Computed values

Q: What does r2SCAN give for Mo at the Σ5 (210)[001] symmetric tilt grain boundary in bcc W (most stable site, one solute atom per 0.90 nm²)?
A: The shortest Mo-W distance from the solute is 2.50 angstrom, the Bader charge of solute Mo is 0.07 e and the molybdenum solute atomic volume from Voronoi analysis is 16.7 Å3.